| compound | symmetry | functional | net magnetization [Bohr magnetons per atom] |
|---|---|---|---|
| FePdNi | Amm2 | rMS-RPBEl | 1.35 |
| CaMnIrGe2 | I-4m2 | HSE06 | 0.67 |